- α-cristobalite SiO2(101) with 4.9 single silanols per nm², O atom (in ClCrO2; bonded to Cr; accepting an H bond from O; one of 2 alike) of the adsorbed product of the step O-H* + CrO2Cl2 → O-CrO2Cl* + HCl, coverage 0.61 per nm²: r²SCAN ΔSCF on r²SCAN+rVV10 geometries (remark: not checked against measurements; the product may have lower forms) initial-state part of the O 1s shift (relative to O bonded to Cr in gaseous CrO2Cl2) -0.02 eV